Task: estimate the PBE+D3 result for the (1 1 1) surface of L12 Au3Cu (4.6 Å slab) (remark: doubtful: the k-mesh, or the interpolation on it, may be too coarse).
Answer: work function 5.10 eV

Task: estimate the PBE+D3 result for the (0 1 0) surface of In2GaAsSb2 (Imm2) (20.2 Å slab) (remark: doubtful: the k-points may have missed a band edge, or a crossing of bands).
Answer: electron affinity 4.49 eV

Task: estimate the DFT (PBEsol) result for PdAuSn8 (C222).
Answer: lattice constant a 6.501 Å, lattice constant b 11.58 Å, lattice constant c 6.432 Å, density 8.594 g/cm³, mean distance to the nearest neighbour 2.796 Å and shortest distance between two atoms 2.788 Å

Task: estimate the PET-MAD-S 1.6 (machine-learned potential) result for a neutral Ta-on-Nb antisite in TaNb2N3 (P-6m2) (24-atom cell, from the pure elements).
Answer: defect formation energy 0.00 eV